DFT results

Task: estimate the transition-state theory on rev-vdW-DF2//r2SCAN+rVV10 (no better than guessing on published processes) result for the initial uptake of Mo(C6H6)2 after the inhibitor bis(dimethylamino)dimethylsilane (100 Pa; a layer with a one-molecule gap in each cell wherever it stays) on pair of bare Mo(110) and, as its reference, amorphous SiO2 with 4.1 OH/nm² (precursor partial pressure 10 Pa) (remark: this method missed its lab check on sticking probabilities; first steps on ideal surfaces, not a film's selectivity; one patch of a glass that a learned potential made; the slab has a lower form; this approach missed its lab check on selectivity; uptake on Mo(110) may be too high; uptake on SiO2 is rough).
Answer: log10 of the uptake rate ratio of Mo(110) to SiO2 at 150 °C 20.1 and log10 of the uptake rate ratio of Mo(110) to SiO2 at 250 °C 17.2